DFT results

Crystal  Space group  Case  Functional  Result
Ca2In  #62  (210) surface  r2SCAN  r2SCAN E_ads(H2O, molecular) -1.09 eV
HfVTc  #74  (103) surface  r2SCAN  workfunction 3.93 eV
Fe13Ga3  #221  -  r2SCAN  total magnetic moment per atom 2.08 μB/atom
Lu2TiO5  #63  -  an optimally tuned hybrid (PBE-based)  tuned percentage of short-range HF exchange 24.0 %; spatial spread of the Wannier orbital on which the hybrid functional is tuned 1.13 Å²